At the scalar-relativistic MP2 level, a free pair of neutral tungsten and bismuth atoms (lowest electronic state found, classical scattering, repulsive part of the potential, vs. center-of-mass energy) (remark: not checked against measurements; less sure, as one determinant describes the pair poorly) shows a diffusion cross section at 100 eV of 6.08 Å² and a diffusion cross section at 300 eV of 3.97 Å².
At the scalar-relativistic CCSD(T) level, a free pair of neutral scandium and lead atoms (lowest electronic state found, classical scattering, repulsive part of the potential, vs. center-of-mass energy) (remark: not checked against measurements) shows a diffusion cross section at 100 eV of 5.04 Å², a diffusion cross section at 300 eV of 3.04 Å², a diffusion cross section at 1000 eV of 1.63 Å² and a diffusion cross section at 3000 eV of 0.856 Å².
At the scalar-relativistic LDA level, a free pair of neutral boron and neon atoms (lowest electronic state found, classical scattering, repulsive part of the potential, vs. center-of-mass energy) (remark: not checked against measurements) shows a diffusion cross section at 100 eV of 1.26 Å², a diffusion cross section at 300 eV of 0.666 Å², a diffusion cross section at 1000 eV of 0.244 Å² and a diffusion cross section at 3000 eV of 0.0791 Å².
At the scalar-relativistic PBE0 level, an isolated pair of neutral Ar and Nb atoms (lowest electronic state found, classical scattering by the repulsive part of the potential, by centre-of-mass energy) (remark: not checked against measurements) shows a diffusion cross section at 100 eV of 4.17 Å², a diffusion cross section at 300 eV of 2.48 Å², a diffusion cross section at 1000 eV of 1.25 Å² and a diffusion cross section at 3000 eV of 0.598 Å².